Calculated properties

- Cr₃TiB₄ in Cm: r2SCAN largest local moment 1.15 Bohr magnetons, spontaneous magnetization 0.00 T, magnitude of the spin polarisation P at the Fermi energy 0.0 %, min(E_non-FM) − EFM -8.2 meV per magnetic atom
- UNa₂As₂ in P3̄m1: r2SCAN (remark: the magnetic order is undecided) largest local moment 2.15 Bohr magnetons, spontaneous magnetization 0.00 T, magnitude of the spin polarisation P at the Fermi energy 0.0 %, min(E_non-FM) − EFM 0.0 meV per magnetic atom
- 1T-Gd₂CBr₂: r2SCAN+rVV10 (remark: the magnetic order is undecided) largest local moment 6.95 Bohr magnetons, spontaneous magnetization 1.34 T, min(E_non-FM) − EFM 0.0 meV per magnetic atom
- Ni3Cu2Be5Ga2 in I4mm: r2SCAN largest local moment 0.09 Bohr magnetons, spontaneous magnetization 0.01 T, magnitude of the spin polarisation P at the Fermi energy 5 %
- Pr2ThCo4I in P-6m2: r2SCAN (remark: 4f moments left out) largest local moment 1.70 Bohr magnetons, spontaneous magnetization 0.00 T, magnitude of the spin polarisation P at the Fermi energy 0.0 %, min(E_non-FM) − EFM -9 meV per magnetic atom
- VZrSi in P4/nmm: r2SCAN (remark: the magnetic order is undecided) largest local moment 0.32 Bohr magnetons, spontaneous magnetization 0.00 T, magnitude of the spin polarisation P at the Fermi energy 0.0 %, min(E_non-FM) − EFM 0.0 meV per magnetic atom
- Co₂CsO₄ in I4̄: r2SCAN+U largest local moment 2.86 Bohr magnetons, spontaneous magnetization 0.09 T, min(E_non-FM) − EFM -466 meV per magnetic atom
- MnClF in P4/mmm: r2SCAN+rVV10 largest local moment 3.95 Bohr magnetons, spontaneous magnetization 0.00 T, min(E_non-FM) − EFM -74.6 meV per magnetic atom